Computed values

With PET-MAD-S 1.6 (machine-learned potential), we obtain for BaTiPt(100) (P4/nmm) (11.3 Å thick film) a γ$_{surf}$ of 1.0 J m-2. With PET-OMat-S (machine-learned potential), we obtain for La$_5$As$_4$S(110) (I4/mmm) (12.1 Å thick film) a γ$_{surf}$ of 0.6 J m-2. With HSE06, we obtain for TaIrO$_4$(100) (C2/m) (5.9 Å thick film) a γ$_{surf}$ of 1.0 J m-2. With HSE06, we obtain for Pt$_3$B$_2$(10-10) (R-3c) (3.4 Å thick film) (remark: doubtful: it includes the strain energy of another functional's geometry) a γ$_{surf}$ of 1.4 J m-2. Calculations on BaRuP(100) (P4/nmm) (4.0 Å thick film) with r²SCAN+rVV10 (remark: doubtful: it includes the strain energy of another functional's geometry) yield a γ$_{surf}$ of 1.2 J m-2. With r²SCAN+rVV10, we obtain for Hf$_2$CoGe$_2$(100) (P4/mbm) (12.4 Å thick film) a γ$_{surf}$ of 2.0 J m-2. With r²SCAN, we obtain for rhombohedral polonium(10-10) (8.2 Å thick film) (remark: doubtful) a γ$_{surf}$ of 0.1 J m-2. Calculations on ordered AlP$_{0.5}$Sb$_{0.5}$(110) (I-42d) (10.3 Å thick film) with PET-OMat-S (machine-learned potential) yield a γ$_{surf}$ of 0.7 J m-2. Calculations on Rb$_2$TiBr$_4$I$_2$(110) (C2/m) (12.4 Å thick film) with PET-OMAD-S (machine-learned potential) yield a γ$_{surf}$ of 0.0 J m-2. Calculations on the (110) surface of V2In (I4/mmm) (4.5 Å film) with TM yield a γ$_{surf}$ of 2.1 J m-2. With LDA, we obtain for LaNi$_2$SnP(100) (P4/nmm) (6.4 Å thick film) (remark: doubtful: it includes the strain energy of another functional's geometry) a γ$_{surf}$ of 1.3 J m-2. Calculations on Na$_3$Ca$_2$BiO$_6$(001) (Fddd) (5.0 Å thick film) with LDA (remark: doubtful: it includes the strain energy of another functional's geometry) yield a γ$_{surf}$ of 1.2 J m-2.